First-principles data

Formula & System & Functional & Remark & Result \\
\hline
perovskite-structured NaTaO3 & epitaxial (001) film, in-plane biaxial strain of 0%, orthorhombic Pnma & PBEsol & not checked against measurements & strain energy relative to the stress-free cell -0.2 meV per formula unit; mean in-plane stress (positive if tensile) -0.1 GPa \\
rutile TiO2 supercell (8 formula units) with 1 Sn substituting for Ti & P1 film, (101) orientation, epitaxially clamped to RuO2 & PBEsol & not checked against measurements; for one orientation of the dopants & strain energy relative to the stress-free cell 34.4 meV per formula unit; mean in-plane stress (positive if tensile) -7.8 GPa; strain imposed on the film's plane through the basal lattice constant (positive if tensile) -3.39 %; strain imposed on the film's plane through lattice constant c (positive if tensile) 4.03 % \\
perovskite-structured BaTiO3 & (001) film at +3% biaxial strain, space group Amm2 & LDA & not checked against measurements & strain energy relative to the stress-free cell 57.2 meV per formula unit; mean in-plane stress (positive if tensile) 4.7 GPa \\
rutile-type TiO2 & (001)-oriented film strained by 25% of its lattice mismatch with IrO2, P42/mnm phase & LDA & not checked against measurements & strain energy relative to the stress-free cell 2.7 meV per formula unit; mean in-plane stress (positive if tensile) -2.5 GPa; imposed biaxial strain (positive if tensile) -0.61 % \\
MgO with the sodium chloride structure & pseudomorphic (001) layer, equibiaxial strain +2%, crystal symmetry I4/mmm & PBEsol & not checked against measurements & strain energy relative to the stress-free cell 14.3 meV per formula unit; mean in-plane stress (positive if tensile) 5.9 GPa \\
rutile-type TiO2 & C2 film, (100) orientation, epitaxially clamped to MoO2 & r2SCAN+rVV10 & not checked against measurements & strain energy relative to the stress-free cell 168.2 meV per formula unit; mean in-plane stress (positive if tensile) -9.9 GPa; strain imposed on the film's plane through the basal lattice constant (positive if tensile) 5.76 %; strain imposed on the film's plane through lattice constant c (positive if tensile) -5.76 % \\
rutile TiO2 with 2 Al for Ti and 1 O vacancy in 8 formula units & lowest arrangement found, (001) film at +2% biaxial strain, space group Cm & PBEsol & not checked against measurements & strain energy relative to the stress-free cell 20.8 meV per formula unit; mean in-plane stress (positive if tensile) 5.2 GPa \\
anatase TiO2 & (112) film at -2% biaxial strain, space group C2/c & r2SCAN+rVV10 & not checked against measurements & strain energy relative to the stress-free cell 20.2 meV per formula unit; mean in-plane stress (positive if tensile) -4.9 GPa \\
Hf-substituted perovskite SrTiO3 (1 Hf on Ti sites per 4 formula units) & P1 film, (001) orientation, epitaxially clamped to SrRuO3 & PBEsol & not checked against measurements; functionals give different space groups; for one orientation of the dopants & strain energy relative to the stress-free cell 2.4 meV per formula unit; mean in-plane stress (positive if tensile) -1.1 GPa; imposed biaxial strain (positive if tensile) -1.06 % \\
rutile TiO2 & (111) film strained 25% of the way to the lattice of SnO2, space group C2 & PBEsol & not checked against measurements; its symmetry isn't settled & strain energy relative to the stress-free cell 11.4 meV per formula unit; mean in-plane stress (positive if tensile) 4.3 GPa; strain imposed on the film's plane through the basal lattice constant (positive if tensile) 0.96 %; strain imposed on the film's plane through lattice constant c (positive if tensile) 2.32 % \\
layered Ruddlesden-Popper perovskite Sr5Ti4O13 & (001) film at -2% biaxial strain, space group Ccce & LDA & not checked against measurements & strain energy relative to the stress-free cell 220.4 meV per formula unit; mean in-plane stress (positive if tensile) -6.6 GPa \\
perovskite LaAlO3 & (001) film at -2% biaxial strain, space group I4/mcm & PBEsol & not checked against measurements & strain energy relative to the stress-free cell 40.7 meV per formula unit; mean in-plane stress (positive if tensile) -7.0 GPa \\
Ba-substituted perovskite SrTiO3 (3 Ba on Sr sites per 4 formula units) & lowest arrangement found, (001) film clamped to the lattice of SrRuO3, space group P4mm & PBEsol & not checked against measurements; for one orientation of the dopants & strain energy relative to the stress-free cell 17.6 meV per formula unit; mean in-plane stress (positive if tensile) -3.3 GPa; imposed biaxial strain (positive if tensile) -1.65 % \\
anatase TiO2 with 1 Sn for Ti in 8 formula units & (001) film at +2% biaxial strain, space group P2 & PBEsol & not checked against measurements & strain energy relative to the stress-free cell 23.2 meV per formula unit; mean in-plane stress (positive if tensile) 5.2 GPa \\
rutile TiO2 with 1 Ti replaced by Al and 1 O by F in a supercell of 8 formula units & lowest-energy configuration found, (110) film under 0% biaxial strain, space group Cm & r2SCAN+rVV10 & not checked against measurements & strain energy relative to the stress-free cell 0.0 meV per formula unit; mean in-plane stress (positive if tensile) 0.0 GPa \\
Ba-substituted perovskite SrTiO3 (1 Ba on Sr sites per 4 formula units) & (110) film at -2% biaxial strain, space group Pmm2 & LDA & not checked against measurements; for one orientation of the dopants & strain energy relative to the stress-free cell 54.9 meV per formula unit; mean in-plane stress (positive if tensile) -7.9 GPa \\
Be-doped rock-salt MgO (4 Be replacing Mg in 16 formula units) & (111) thin film with +2% in-plane biaxial strain, single quasirandom configuration, P1 space group & r2SCAN+rVV10 & not checked against measurements; for one orientation of the dopants & strain energy relative to the stress-free cell 14.7 meV per formula unit; mean in-plane stress (positive if tensile) 6.3 GPa \\
Zr-substituted perovskite SrTiO3 (1 Zr on Ti sites per 4 formula units) & epitaxial (001) film, +1% in-plane biaxial strain, P1 symmetry & LDA & not checked against measurements; for one orientation of the dopants & strain energy relative to the stress-free cell 20.0 meV per formula unit; mean in-plane stress (positive if tensile) 3.2 GPa \\
perovskite SrTiO3 with 1 Zr for Ti in 4 formula units & (001) film clamped to the lattice of SrVO3, space group P4 & LDA & not checked against measurements; for one orientation of the dopants & strain energy relative to the stress-free cell 91.3 meV per formula unit; mean in-plane stress (positive if tensile) -9.4 GPa; imposed biaxial strain (positive if tensile) -3.38 % \\
TiO2:Al (rutile, 2 Al_Ti + 1 V_O in 16 f.u.) & lowest-energy configuration found, (101) film under +1% biaxial strain, space group P1 & r2SCAN+rVV10 & not checked against measurements; the rutile cell can't hold a distortion that may lower it; for one orientation of the dopants & strain energy relative to the stress-free cell 6.7 meV per formula unit; mean in-plane stress (positive if tensile) 3.3 GPa \\
TiO2:Sc (rutile, 2 Sc_Ti + 1 V_O in 8 f.u.) & lowest-energy configuration found, (110) film under 0% biaxial strain, space group Imm2 & LDA & not checked against measurements; for one orientation of the dopants & strain energy relative to the stress-free cell 0.0 meV per formula unit; mean in-plane stress (positive if tensile) 0.0 GPa \\
perovskite-structured SrZrO3 & pseudomorphic (001) layer, equibiaxial strain -1%, crystal symmetry P21/m & r2SCAN+rVV10 & not checked against measurements & strain energy relative to the stress-free cell 13.1 meV per formula unit; mean in-plane stress (positive if tensile) -3.1 GPa \\
layered Ruddlesden-Popper perovskite Ca2ZrO4 & (001) film, in-plane strain ε_xx = ε_yy = +2%, space group Pbca & PBEsol & not checked against measurements & strain energy relative to the stress-free cell 63.5 meV per formula unit; mean in-plane stress (positive if tensile) 4.4 GPa \\
Ba-substituted perovskite SrTiO3 (3 Ba on Sr sites per 4 formula units) & lowest arrangement found, (110) film at +2% biaxial strain, space group Pm & PBEsol & not checked against measurements; for one orientation of the dopants & strain energy relative to the stress-free cell 38.8 meV per formula unit; mean in-plane stress (positive if tensile) 4.8 GPa \\